Computed values

At the r2SCAN+rVV10 level, the CuAl2(110)/SrSnO3(010) interface shows a closest atomic contact across the interface of 1.72 Å and a dipole-induced potential shift at the interface of 1.01 eV.

At the r2SCAN with hybrid band edges level, amorphous Al0.5Si0.5N1.17 on monolayer MoTe2 (remark: a learned potential made the glass; this method failed its lab check) shows a conduction band offset of Al0.5Si0.5N1.17 with respect to MoTe2 of 1.629 eV and a valence band offset of MoTe2 with respect to Al0.5Si0.5N1.17 of 1.261 eV.

At the HSE06 + spin-orbit coupling level, the junction between HgZnSe (Hg content 68.75%) and CdSTe (Te content 25%) on a (001) GaSb substrate shows a conduction band offset of CdS0.75Te0.25 with respect to Hg0.6875Zn0.3125Se of 0.823 eV, a valence band offset of Hg0.6875Zn0.3125Se with respect to CdS0.75Te0.25 of 0.280 eV, a computed E_g(Hg0.6875Zn0.3125Se) of 0.301 eV and a computed E_g(CdS0.75Te0.25) of 1.404 eV.

According to dielectric-dependent PBE0, the a-Sc0.7In0.3O1.5/GaN heterojunction (remark: a learned potential made the glass) has a computed insulator bandgap E_g of 4.580 eV.

According to DFT (r2SCAN), the AuSn–AlP(001) interface has an interfacial energy of 0.80 J/m2.

According to r2SCAN+rVV10, the tetragonal YSi2(001)/BaPd(010) interface has an ideal work of separation (W_sep) of 1.45 J/m2, a closest atomic contact across the interface of 2.34 Å and a ΔΦ (YSi2 relative to BaPd) of 2.41 eV.

According to r2SCAN+rVV10 with HSE06 band edges, Sn(100) deposited on TiO2(001) (anatase structure) has an n-SBH of 0.03 eV.

At the dielectric-dependent PBE0 level, the a-Sn0.8Hf0.2O2/GaN heterojunction (remark: a learned potential made the glass) shows a computed insulator bandgap E_g of 3.603 eV.

According to r2SCAN with HSE06 band edges, ZrAg on GaN(0001) (remark: this method failed its lab check) has an n-SBH of 1.50 eV and a p-SBH of 1.65 eV.

At the r2SCAN+rVV10 with HSE06 band edges level, Fd-3m TiW(111) [bcc (111)] on R-3m KNdTe2(0001) (remark: this method failed a lab check: a barrier's change between two metals on one substrate; 4f levels left out) shows an n-SBH of 0.15 eV and a p-SBH of 1.44 eV.

According to r2SCAN+rVV10, P-3m1 MgBe2N2(10-11) on C2/m Ga2O3(100) has an ideal work of separation (W_sep) of 1.75 J/m2, a closest atomic contact across the interface of 1.68 Å and a dipole-induced potential shift at the interface of -0.69 eV.

At the r2SCAN+rVV10 with HSE06 band edges level, the YNiBi(110)/SiC(110) (F-43m) heterojunction shows a valence band offset of YNiBi with respect to SiC of 1.61 eV and a conduction band offset of YNiBi with respect to SiC of -0.39 eV.

At the hybrid DFT (HSE06) level, Cl_i at the GeO2/Ge(001) heterointerface (1.55 × 10¹⁴ atoms per square centimeter) (remark: another sort of site lies lower; a nearly equal site gives another shift; includes band bending; an idealized interface; this method failed its lab check) shows a ΔV_dopant (electron energy, GeO2 − Ge) of 0.33 eV.

According to r2SCAN+rVV10 with HSE06 band edges, the AuIn2(111)/1L-MoS2 junction (remark: this method failed a lab check: a barrier's change between two contacts, against spectra) has an n-SBH of 0.412 eV and a p-SBH of 1.666 eV.

According to r2SCAN+rVV10 with HSE06 band edges, Zn(0001) deposited on Ga2O3(010) (β-gallia structure) has an n-SBH of 1.12 eV.

According to dielectric-dependent PBE0, amorphous Tb0.8La0.2O1.5 on GaN (remark: a learned potential made the glass; 4f levels left out) has a computed insulator bandgap E_g of 5.330 eV.